## K2SnBr6 [P21/c], -0.5% biaxial strain in the (001) plane
HSE06@PBE results
theoretical smallest valence-to-conduction band gap at the same k-point: 2.860 eV